Computed values

## C28H26N4S4 (P-1, triclinic)
r²SCAN+rVV10 results
ΔH_f: 0.04 eV/atom

## Pd5YAs (P4/mmm, tetragonal)
r2SCAN meta-GGA results
ΔH_f: -0.72 eV/atom

## GaCaSi (P63/mmc, hexagonal)
r2SCAN meta-GGA results
ΔH_f: -0.53 eV/atom

## KAg2HfCl8 (P-1)
r²SCAN+rVV10 results
ΔH_f: -1.52 eV/atom

## MnRbHP3O10 (C2, monoclinic)
r²SCAN+U results
ΔH_f: -2.32 eV/atom

## NaTl2MoCl6 (R-3m)
r²SCAN+U+rVV10 results
ΔH_f: -1.42 eV/atom

## Cu2Mg4Sr (P42/mnm, tetragonal)
r2SCAN meta-GGA results
ΔH_f: -0.07 eV/atom

## In4Br7 (R-3m)
r²SCAN+rVV10 results
ΔH_f: -0.85 eV/atom